DFT results

GaCoY (P6̄2m), (101̄0) facet, film thickness 17.9 Å
functional: BLYP
remark: doubtful: it includes the strain energy of another functional's geometry
surface energy γ: 1.2 J m⁻²

IrKS₂ (P3̄m1), (112̄0) facet, film thickness 3.7 Å
functional: PBEsol
surface energy γ: 0.7 J m⁻²